DFT results

ordered Si₀.₅Ge₀.₅ (space group No. 164), +3% biaxial strain in the (0001) plane; Tersoff (force field); volume 22.3 Å³/atom